PBEsol gives randomly distributed substitutional Sn on Si sites in nickel monosilicide (Pnma) (24% of Si sites, equivalent to 12.0 per 100 total lattice sites) a smallest nearest-neighbour separation between tin atoms of 2.90 Å, a shortest Sn–Si distance of 2.71 Å, a shortest Sn–Ni distance of 2.41 Å, a smallest nearest-neighbour separation between silicon atoms of 2.49 Å, a shortest Si–Ni distance of 2.19 Å and a smallest nearest-neighbour separation between nickel atoms of 2.43 Å.
LAK on r2SCAN geometries predicts that a Ga atom (with a share of the trapped electrons; neighbours O at 1.83, 1.85 and 1.88 Å; nearest metal Zn at 2.70 Å; 1.62 Å from the defect) at an O vacancy (charge 0; the missing O was bonded to 1 Ga and 2 Zn; nearest metals Zn at 1.6 Å, Zn at 1.6 Å, Ga at 1.6 Å, Zn at 3.3 Å and Zn at 3.4 Å) in amorphous Ga-Zn-O with Ga:Zn = 1:2 (remark: such values missed their lab check; a learned potential made the glass; the sign means little, as η is near 1) has a ⁷¹Ga QCC (C_Q) of 5.5 MHz and a quadrupole asymmetry parameter η of 0.94.